We ran r2SCAN+rVV10 on Pd3InSb8 in R-3 and found that its real part ε$_{1}$ of the complex permittivity for 633 nm light is 1.3 and its ε″(633 nm) is 34.